Calculated properties

At the PET-OMat-S (machine-learned potential) level, a (0001) slab of Li₃Al₂ (space group R3̄m, #166) (d_slab = 9.4 Å) shows a surface energy of 1.80 J/m2.
At the r²SCAN level, a (100) slab of RuAl₂ (space group I4/mmm, #139) (d_slab = 9.4 Å) shows a surface energy of 2.73 J/m2.
According to GGA-PBE, a (001) slab of Ti₇C₂N₅ (space group C2/m, #12) (d_slab = 13.2 Å) (remark: doubtful: it includes the strain energy of another functional's geometry) has a surface energy of 2.14 J/m2.
According to MACE-MPA-0 (machine-learned potential), the (001) surface of θ-Al2O3 (space group C2/m) (10.9 Å film) has a surface energy of 1.35 J/m2. When Al2O3 (phase not stated) is measured, the mean surface energy is 0.905 J/m² (polycrystal).
At the GGA-PBE level, a (010) slab of Ga₃AlP₃As (space group Cm, #8) (d_slab = 7.9 Å) shows a surface energy of 0.71 J/m2.
At the MACE-MPA-0 (machine-learned potential) level, a (112̄0) slab of ZrRuN₂ (space group R3̄m, #166) (d_slab = 6.6 Å) shows a surface energy of 1.46 J/m2.
At the GGA-PBEsol level, the (001) surface of Ba2CuO3 (space group Immm) (6.5 Å film) shows a surface energy of 0.44 J/m2.
At the LDA level, the (110) surface of rock-salt ScS (space group Fm-3m) (7.3 Å film) (remark: doubtful: it includes the strain energy of another functional's geometry) shows a surface energy of 1.29 J/m2.
At the PW91 level, a (001) slab of magnesium oxide (space group Fm3̄m, #225) (d_slab = 6.3 Å) shows a surface energy of 0.91 J/m2. In experiments on it, the surface energy is 1.2 J/m² ((001) face, extrapolated to 0 K, cleavage or contact angle).
According to GGA-PBE, a (010) slab of ordered Ta₀.₅Nb₀.₅ (space group Cmmm, #65) (d_slab = 13.9 Å) (remark: doubtful: it includes the strain energy of another functional's geometry) has a surface energy of 2.21 J/m2.
According to PET-OMAD-S (machine-learned potential), the (010) surface of MoP2 (space group Cmc21) (16.7 Å film) has a surface energy of 1.45 J/m2.
At the GGA-PBE level, a (100) slab of K₂HgO₂ (space group I4/mmm, #139) (d_slab = 7.8 Å) (remark: doubtful: it includes the strain energy of another functional's geometry) shows a surface energy of 0.38 J/m2.
According to PET-OMat-S (machine-learned potential), the (110) surface of Hf2RuNi (space group P4/mmm) (9.1 Å film) has a surface energy of 1.65 J/m2.
At the MEAM (force field) level, a (0001) slab of hcp rhodium (space group P6₃/mmc, #194) (d_slab = 4.3 Å) shows a surface energy of 2.53 J/m2.
According to MACE-MPA-0 (machine-learned potential), a (101̄0) slab of 211 MAX phase Nb₂AlC (d_slab = 13.5 Å) has a surface energy of 2.57 J/m2.
At the LDA level, a (100) slab of TiMoSi₂ (space group Pmn2₁, #31) (d_slab = 7.9 Å) (remark: doubtful: it includes the strain energy of another functional's geometry) shows a surface energy of 2.18 J/m2.
At the GGA-PBEsol level, a (112̄0) slab of HfSiC₂ (space group P6₃mc, #186) (d_slab = 5.0 Å) shows a surface energy of 1.95 J/m2.
At the PET-OMAD-S (machine-learned potential) level, the (11-20) surface of In2AlAs2Sb (space group P3m1) (6.5 Å film) shows a surface energy of 0.50 J/m2.
According to GGA-PBEsol, a (010) slab of Cd₃SSeTe (space group Imm2, #44) (d_slab = 6.6 Å) (remark: doubtful: it includes the strain energy of another functional's geometry) has a surface energy of 0.35 J/m2.
At the r²SCAN level, a (112̄0) slab of Zr₂IrAuSn₂ (space group R3m, #160) (d_slab = 6.8 Å) (remark: doubtful: it includes the strain energy of another functional's geometry) shows a surface energy of 1.80 J/m2.
According to rev-vdW-DF2, a (010) slab of ZrTa₂C₃ (space group Pmmn, #59) (d_slab = 6.8 Å) (remark: doubtful: it includes the strain energy of another functional's geometry) has a surface energy of 1.90 J/m2.
At the GGA-PBEsol level, a (100) slab of LiAgF₂ (space group Pmn2₁, #31) (d_slab = 4.7 Å) (remark: doubtful: it includes the strain energy of another functional's geometry) shows a surface energy of 0.48 J/m2.
At the SCAN level, a (112̄0) slab of In₃Al₂PAs₄ (space group R3m, #160) (d_slab = 8.4 Å) (remark: doubtful: it includes the strain energy of another functional's geometry) shows a surface energy of 0.61 J/m2.
According to GGA-PBEsol, a (001) slab of ordered Sn₀.₅Ge₀.₅O₂ (space group P2₁/c, #14) (d_slab = 4.9 Å) has a surface energy of 1.30 J/m2.
At the LDA level, the (110) surface of Ni2ZnCu (space group Fm-3m) (6.0 Å film) shows a surface energy of 2.25 J/m2.
According to PET-OMAD-S (machine-learned potential), a (100) slab of titanium monosilicide (space group Cmmm, #65) (d_slab = 10.8 Å) has a surface energy of 1.67 J/m2.
At the GGA-PBEsol level, the (100) surface of Zn5S2Se2Te (space group Imm2) (6.0 Å film) shows a surface energy of 0.44 J/m2.
According to GGA-PBE, a (110) slab of ordered PbSe₀.₂Te₀.₈ (space group I4/mmm, #139) (d_slab = 12.8 Å) (remark: doubtful: it includes the strain energy of another functional's geometry) has a surface energy of 0.09 J/m2.
According to r²SCAN, a (100) slab of epsilon-dititanium nitride (space group P4₂/mnm, #136) (d_slab = 19.8 Å) has a surface energy of 3.04 J/m2.
According to MACE-MPA-0 (machine-learned potential), a (112̄0) slab of lanthanum yttrium oxide (space group P3̄m1, #164) (d_slab = 3.8 Å) has a surface energy of 0.94 J/m2.
At the PBE+D3(BJ) level, a (001) slab of Cu₂As (space group P4/nmm, #129) (d_slab = 11.9 Å) (remark: doubtful: it includes the strain energy of another functional's geometry) shows a surface energy of 1.34 J/m2.
At the GGA-PBEsol level, a (112̄0) slab of NaMoO₂ (space group R3̄m, #166) (d_slab = 8.5 Å) shows a surface energy of 1.26 J/m2.